Simulation summary

[DFT (PBE)] wurtzite GaN in P63mc, -2% biaxial strain in the (0001) plane: hole eff. mass (directional harmonic avg.) = 0.427 mₑ, strain energy per atom = 12.28 meV per atom, average in-plane stress (σ_xx + σ_yy)/2 (tensile > 0) = -8.665 GPa [experimental value: unstrained GaN (wurtzite, P63mc): hole mass = 0.8 m_e]